Simulation summary

## orthorhombic RbYOTe in Pmm2, ε_biax = -1.5% in the (001) plane
PBE results
energy relative to the unstrained cell: 1.758 meV/atom
mean in-plane stress, positive in tension: -0.563 GPa

## HfV3O8 in Pmmm, on the lattice of TiV3O8
PBEsol results
mean distance to the nearest neighbour: 1.893 Å
mean distance from the Hf site to its 6 nearest neighbours: 1.988 Å